First-principles data

1. cubic NaSrCmWO$_{6}$ in #216: r2SCAN M$_{tot}$ 0.00 μB per formula unit
2. Ce5CmN6 in C2/m: r2SCAN M$_{tot}$ 3.71 μB per formula unit, magnetization 0.22 T, P(E$_{F}$) -70 %
3. cubic Ba$_{2}$UCmO$_{6}$ in #225: r2SCAN+U M$_{tot}$ 8 μB per formula unit, magnetization 0.53 T
4. Ca3Mn2CmO8 in P4mm: r2SCAN+U M$_{tot}$ 0.00 μB per formula unit, P(E$_{F}$) 100 %
5. tetragonal CmTeCl in #129: r2SCAN+rVV10 M$_{tot}$ 7 μB per formula unit, magnetization 1.03 T
6. hexagonal FeCm$_{4}$OS$_{6}$ in #186: r2SCAN M$_{tot}$ 3 μB per formula unit, magnetization 0.14 T
7. monoclinic Cs$_{3}$CmF$_{6}$ in #14: r2SCAN M$_{tot}$ 7 μB per formula unit, magnetization 0.33 T
8. monoclinic Cm$_{5}$O$_{4}$(SeO$_{3}$)$_{2}$Br$_{3}$ in #12: r2SCAN M$_{tot}$ 0.00 μB per formula unit
9. triclinic Li$_{7}$CmO$_{6}$ in #1: r2SCAN M$_{tot}$ 5 μB per formula unit, magnetization 0.41 T
10. trigonal Li$_{3}$CmSb$_{2}$ in #164: r2SCAN M$_{tot}$ 7 μB per formula unit, magnetization 0.62 T, P(E$_{F}$) 100 %
11. tetragonal KNaCmNbO$_{5}$ in #129: r2SCAN M$_{tot}$ 0.00 μB per formula unit
12. tetragonal BaPdCm$_{2}$O$_{5}$ in #127: r2SCAN M$_{tot}$ 0.00 μB per formula unit